monoclinic Mn3InGaAl (Pm, no. 6) was studied in DFT-PBEsol, where its atomic volume equals 14.0 Å³ per atom.
The (100) surface of BaVNiAs2 (I-4m2) (5.9 Å film) was studied in PBEsol+DMFT, where its largest persistent d-electron local moment in the paramagnet equals 2.055 μB and its largest instantaneous d-shell moment m_inst equals 2.617 μB.
Zirconium incorporated on the lanthanum sublattice (ZrLa) in triclinic Ba2LaRuO6 (P-1, no. 2) (1 in 4) was studied in DFT-PBEsol (remark: not the ground state), where its net μ_spin per cell equals 11 μB and its highest spin magnetic moment among all atomic sites equals 1.575 μB.
Beryllium incorporated on the aluminum sublattice (BeAl) (site 4 of 6) in monoclinic Al6P3As2Sb (Cm, no. 8) (1 in 36) was studied in DFT-HSE06, where its theoretical largest energy gap near the Fermi level equals 1.300 eV and its theoretical energy of the lowest unoccupied state relative to the highest occupied state equals 0.000 eV.
monoclinic YScC3N6 (Cm, no. 8) was studied in MACE-MPA-0 (machine-learned potential), where its isotropic shear modulus μ (Hill approximation) equals 41.67 GPa, its Young's modulus (Voigt–Reuss–Hill average) equals 111.6 GPa, its maximum zone-centre vibrational frequency of the computational cell equals 2119 1/cm, its energy of mixing ΔE_mix (reference states: Y2C3N6 and Sc2C3N6, both in space group C2/m) equals 4.690 meV/atom, its isotropic Poisson ratio (VRH) equals 0.339 and its aggregate compressional wave velocity VP equals 7.392 km s⁻¹.
Within LAK, orthorhombic LaBiIn2O6 (Pmn2_1, no. 31) (remark: doubtful: it includes the strain energy of another functional's geometry) is found to have an E_form of -2.29 eV atom⁻¹.
Silver incorporated on the magnesium sublattice (AgMg) in tetragonal MgSc2Au (P4/mmm, no. 123) (12.5% Ag) was studied in DFT-r2SCAN, where its a-axis lattice constant equals 4.788 angstrom, its cell length c equals 3.539 angstrom, its ⟨d⟩ from the doped site to its 14 NNs equals 3.180 angstrom and its change in cell volume per atom equals -0.336 %.
A neutral vacancy on the indium sublattice (VIn) in monoclinic ScCu9In2 (C2/m, no. 12) (36-atom cell) was studied in DFT-PBEsol, where its density of states N(E) averaged over approximately EF ± 0.4 eV equals 0.464 states/eV per atom.